Calculated properties

## Hf(OH)3F + H2O → Hf(OH)4 + HF TS (protolysis, gas phase), singlet-state reaction
ωB97X-D3(BJ) results
length of the forming H–F bond: 1.08 angstrom
Mayer bond index for the forming H-F bond: 0.59

## bare MgO(100) modified by 2:1 Cl-for-O replacement (5.7/nm²), recoil ejection of Mg from the surface, Mg atom 1.42 Å below the topmost atom, with 6 Mg-Cl bonds to the surface, recoil along the outward surface normal, 1.41 nm² cell, 0 K
HSE06 on r2SCAN geometries results
remark: not checked against measurements
energy to remove a neutral Mg atom to infinity without relaxation: 9.90 eV

## amorphous In-Ga-Zn oxide (In:Ga:Zn = 5:1:3), O atom (bonded to 3 In and 1 Zn at 2.04 to 2.50 Å), defect-free, quenched sample 5
HSE06 on r2SCAN geometries results
remark: such values missed their lab check; a learned potential made the glass
¹⁷O quadrupole coupling C_Q (eQV_zz/h): 3.89 MHz

## silver (No. 225), suspended (111)-oriented film, 1.19 nm in thickness,, slab of 5 atomic layers, ordered N adlayer (6.9 atoms/nm²) on the top surface
r2SCAN results
remark: magnetic here, unlike the bulk, perhaps spuriously; the adsorbed layer is unstable against desorbing as molecules
optimized spacing between layers 1 and 2, counted from the top surface: 2.384 angstrom
optimized spacing between layers 2 and 3, counted from the top surface: 2.362 angstrom
optimized spacing between layers 3 and 4, counted from the top surface: 2.370 angstrom

## β-silicon nitride, Au substituting for Si, q = -3, with off-site relaxation of the gold atom
PBEsol (partly with r2SCAN force constants) + T-matrix results
remark: not checked against measurements; the defect's scattering is probably a little low; a charged defect's resonance can depend on the cell's size; this method makes the pure crystal's conductivity far too high
minimum resonant phonon-scattering frequency, sharp or broad, from the phase shifts δ(ω): 2.1 THz

## gaseous InH3(AsH3), name: (arsine)trihydridoindium
G0W0@ωB97X-D3(BJ)//ωB97X-D3(BJ) results
vertical ionization energy from occupied level 1 (counted from the HOMO, degenerate levels as one): 10.0 eV

## the aqueous cleavage of the Si-N bond of SiF3-NHSiH3 (a cluster model of silicon nitride) by HF2⁻, 4 further explicit waters, etchant at 1 mol/L, associative path
ωB97M-V/C-PCM//B3LYP-D4 results
remark: this method missed its lab check; the change with temperature is unreliable; ωB97M-V's Si-N barriers are far below those from measured etch rates
log₁₀(k_TST/s⁻¹) per bond (80 °C, [etchant] = 1 M): 7.4

## adsorbate-free Ru(0001), C atom (in C7H9Ru; bonded to 3 C and Ru) of the adsorbed product of the step Ru(EtCp)2 → Ru(EtCp)* + EtCp*, coverage 0.99 × 10¹⁴ cm⁻²
RPBE ΔSCF on r2SCAN+rVV10 geometries results
remark: not checked against measurements; the product may have lower forms
core-level C 1s binding-energy shift (relative to C bonded to 3 C and Ru in gaseous Ru(EtCp)2, after adding the adsorbate-free surface's work function): -0.48 eV